Calculated properties

- crystalline ZrF4 (C2/c), etch reaction ZrF4(s) + 3 Htfac(g) → ZrF(tfac)3(g) + 3 HF(g) (tfac = trifluoroacetylacetonate): HSE06-D3(BJ)//r2SCAN+rVV10 (remark: only r2SCAN+rVV10 has a lab check's verdict) overall energy of reaction per atom etched 2.04 eV